Calculated properties

Crystal; Space group; Theory; Lowest optical phonon at the zone centre (negative if imaginary) [cm⁻¹]
tetragonal Mg2Ti2Zr; I4/mmm, no. 139; r2SCAN meta-GGA; 122.4